{"formula": "ordered Hf0.5Zr0.5O2", "sg": "Pc", "case": "Fe_Hf defect, polar orthorhombic phase, Hf and Zr in alternate (001) planes, charge +1, spin 5/2, about C1 symmetry, nucleus: Fe with 6 O at 1.86 to 2.16 Å, part of the defect and with the most spin", "xc": "HSE06", "remark": "transition-metal guests' couplings missed their lab check; a lower, rearranged state exists; the orbital term is left out, and may be large", "principal value of A(⁵⁷Fe) closest to zero [MHz]": -7.10, "⁵⁷Fe hyperfine principal value of intermediate magnitude [MHz]": -13.9, "largest-magnitude principal component of A(⁵⁷Fe) [MHz]": -14.7, "core polarisation contribution to the ⁵⁷Fe Fermi contact coupling [MHz]": -25.4}